{"formula": "monoclinic Al2Ga3InN6", "sg": "#8", "case": "+1% (001) biaxial strain", "xc": "mBJ", "remark": "doubtful", "hole effective mass (harmonic mean over directions) [mₑ]": 0.828}
{"formula": "NiH", "sg": "P42/mmc", "xc": "PBE", "density of states within about 0.2 eV of the Fermi energy [states/eV per atom]": 0.488, "average v_F [10⁵ m/s]": 3.322}
{"formula": "β-BiI", "xc": "PBE+D3(BJ)", "minimum first-shell distance around Bi [Å]": 3.038, "longest Bi bond length in the first coordination shell [Å]": 3.127}
{"formula": "rhombohedral CaSrNCl", "sg": "#160", "case": "+3.6% (0001) biaxial strain", "xc": "PBE", "low-frequency dielectric constant": 18.3}